Computed values

NiPd₅ (space group P4/mmm, tetragonal)
functional: AM05
density of states within about 0.2 eV of the Fermi level: 1.773 states/eV per atom
spin polarisation near the Fermi level: -35.71 %
largest spin moment on one atom: 0.878 μB

TiMoSSe3 (space group P3m1), +1.6% biaxial strain in the (0001) plane
functional: GFN1-xTB (tight binding)
remark: doubtful: it relaxed to a cell whose proportions differ from the given one's by over 8%
computed band gap: 0.00 eV

Cd₂AgCuBa₂S₅ (space group Cm, monoclinic), (001) plane strained biaxially by +0.75%
functional: r2SCANh+SOC
volume: 24.0 Å³ per atom

HHgCl3 (space group P-1)
functional: r2SCAN+D4
remark: without LO-TO splitting
highest zone-center phonon frequency: 2710 cm⁻¹

ordered HgSe₀.₅Te₀.₅ (space group R3m, rhombohedral), biaxially strained by +4.5% in the (112̄0) plane, cell otherwise fixed
functional: Stillinger-Weber (force field)
remark: without LO-TO splitting
highest zone-center phonon frequency: 190 cm⁻¹

In₆ScY (space group P4/mmm, tetragonal)
functional: HSE06
computed band gap: 0.00 eV

PtFe (space group Amm2, orthorhombic)
functional: r2SCAN+rVV10
net magnetic moment: 1.74 μB per atom
experimental value: PtFe (L1_0, P4/mmm): saturation moment per atom 1.7 μB (approximate value, magnetometry)

VAg₃S₂Se₂ (space group Cmm2, orthorhombic)
functional: PBEsol
remark: doubtful
mean electronic relative permittivity: 6.704
long-wavelength refractive index (mean over directions): 2.589

BiSb3Te6 (space group Cm)
functional: r2SCAN+rVV10
remark: doubtful: it includes the strain energy of another functional's geometry
energy of mixing from Bi2Te3 and Sb2Te3 in the R3m structure: 1.269 meV/atom

Rh₂BaGe₂ (space group I4/mmm, tetragonal), fixed BaAg₂Ge₂ cell
functional: PBEsol
mean distance to the nearest neighbour: 2.704 Å
mean distance from the Rh site to its 4 nearest neighbours: 2.505 Å

NiCrBaAs₂ (space group I4̄m2, tetragonal), biaxially strained by +3.6% in the (100) plane, cell otherwise fixed
functional: LDA
net magnetic moment: 0.40 μB per atom

Tl₂LaAcSe₂S₂ (space group P2/m, monoclinic)
functional: PBEsol
remark: doubtful
mean electron effective mass: 1.13 electron masses

rock-salt CaO (space group Fm3̄m, cubic)
functional: r2SCAN
lattice constant a: 4.795 Å
density: 3.379 g/cm³
mean distance to the nearest neighbour: 2.397 Å
experimental value: a = 4.807 Å (lime, rock-salt), density 3300 kg/m³ (cubic, 293 K)

Ge2N2O (space group Cmc21)
functional: DD-RSH-CAM
computed smallest direct gap: 5.882 eV

Zr4Si4Se3S (space group I4mm)
functional: PBE0-1/3
remark: doubtful: it includes the strain energy of another functional's geometry
energy of mixing from ZrSiS and ZrSiSe in the P4/nmm structure: 9.216 meV/atom

Sr₃BaSbBr₅ (space group Imm2, orthorhombic)
functional: r2SCAN
lattice constant a: 4.783 Å
lattice constant b: 8.676 Å
lattice constant c: 18.18 Å
density: 4.056 g/cm³
mean distance to the nearest neighbour: 3.157 Å
shortest distance from Sb to its first shell of neighbours: 3.228 Å

In₃AgIrTi₃ (space group P6̄, hexagonal)
functional: PET-MAD-S 1.6 (machine-learned potential)
volume: 18.4 Å³ per atom

Ga₅IrTa (space group P4/mmm, tetragonal)
functional: LDA
remark: doubtful
density of states within about 0.2 eV of the Fermi level: 0.413 states/eV per atom

BaGe₂O₃ (space group Imma, orthorhombic)
functional: DSH
computed band gap: 2.73 eV

Al₅GaP₆ (space group P3m1, trigonal)
functional: r2SCAN
volume: 20.5 Å³ per atom

NaAcPb2S4 (space group I4/mmm)
functional: optB88-vdW
volume: 26.8 Å³ per atom

TiVSiC₃ (space group P3m1, trigonal), P = 3 GPa
functional: r2SCAN
change in volume: -1.456 %

Ir2AuZn4 (space group Cmmm)
functional: PBEsol
lowest optical phonon at the zone centre (negative if imaginary): 60.84 cm⁻¹
electron-phonon coupling constant λ: 0.169
electrons' mean free path at 300 K: 21.58 nm

ZrCaP₂O₈ (space group P3̄m1, trigonal)
functional: HSE06
lowest optical phonon at the zone centre (negative if imaginary): -108.5 cm⁻¹

Ta5V (space group P4/mmm)
functional: PBEsol+DMFT
largest lasting moment of a d shell in the paramagnet: 0.551 μB
largest instantaneous moment of a d shell: 1.930 μB
mass enhancement of the quasiparticles: 1.145

ordered Ga₀.₂Al₀.₈P₀.₄As₀.₆ (space group Imm2, orthorhombic)
functional: GFN1-xTB (tight binding)
remark: without LO-TO splitting
highest zone-center phonon frequency: 411 cm⁻¹

BeZnGeTe4 (space group I-4)
functional: PBEsol
elastic constant C44: 31.98 GPa
Poisson's ratio (Hill average): 0.247
longitudinal speed of sound in a polycrystal: 3.540 km/s
transverse speed of sound in a polycrystal: 2.053 km/s
elastic Debye temperature: 224.5 K

PdP2O6 (space group Pmna), +3% uniaxial strain along [100], other dimensions held
functional: r2SCAN
lowest optical phonon at the zone centre (negative if imaginary): 52.77 cm⁻¹

ordered Al₀.₇₅Ga₀.₂₅Te₀.₅Se₀.₂₅S₀.₂₅ (space group Cm, monoclinic)
functional: rVV10
hole mass (harmonic mean over directions): 0.409 m_e
shear modulus (Hill average): 14.46 GPa
Young's modulus (Hill average): 36.83 GPa
highest zone-centre vibration of the computed cell: 431.6 cm⁻¹
Poisson's ratio (Hill average): 0.274

RhAuO₂ (space group P6₃/mmc, hexagonal)
functional: r2SCAN
mean electron effective mass: 0.55 electron masses

CdCa₂IBr₅ (space group Cm, monoclinic)
functional: rVV10
hole mass (harmonic mean over directions): 0.757 m_e
shear modulus (Hill average): 8.54 GPa
Young's modulus (Hill average): 22.15 GPa
highest zone-centre vibration of the computed cell: 227.6 cm⁻¹
energy of mixing from Ca2CdI6 and Ca2CdBr6 in the C2/m structure: -6.507 meV/atom
Poisson's ratio (Hill average): 0.296

ordered In₀.₂₅Al₀.₇₅Sb (space group Cm, monoclinic)
functional: r2SCAN
remark: without LO-TO splitting
highest zone-center phonon frequency: 317 cm⁻¹